Simulation summary

formula & case & theory & remark & result \\
\hline
gas-phase oxidative addition WCp2 + PH3 → WH(PH2)Cp2 & - & PBE0-D3(BJ)//ωB97X-D3(BJ) & the same calculation in ωB97M-V missed its lab check on transition metals' reaction enthalpies; strong spin-orbit coupling is left out & molar reaction enthalpy Δ$_{r}$H at T = 298 K -172.4 kJ mol⁻¹ \\
gas-phase protolysis Rh(C2H4)2(acac) + HI → Rh(C2H4)2I + Hacac & Hacac: acetylacetone (enol), acac: acetylacetonate & PW6B95-D3(BJ) on a saddle from the learned potential OrbMol-v2 & not checked against measurements; DFT didn't confirm this saddle & electronic energy of the singlet transition state relative to the separated reactants 10.7 kJ mol⁻¹ \\